We ran r2SCAN+rVV10 on monoclinic InAlTe2 [C2/c] and found that its V/N is 33.1 A^3/atom.